DFT results

According to r2SCAN+rVV10, a single Mn adatom at an A step (with a square microfacet) of Os(0001) has a d_NN(Os) at the step foot of 2.61 angstrom, a Bader partial charge at the base of the step of 0.73 e and an absolute Hirshfeld spin magnetic moment at the base of the step of 4.16 μ_B.